Calculated properties

DFT (r2SCAN) run on Li3OsCl8 (#21) finished: energy of formation = -1.3 eV/atom
DFT (r2SCAN) run on Ti2VRh (P4/mmm) finished: plasma frequency = 3.10 eV, rms Fermi velocity = 2.77 ×10⁵ m/s, resistivity times mean free path = 15.5 ×10⁻¹⁶ Ω m², lowest plasma frequency = 2.96 eV, highest plasma frequency = 3.17 eV, resistivity times mean free path along best axis = 15.0 ×10⁻¹⁶ Ω m²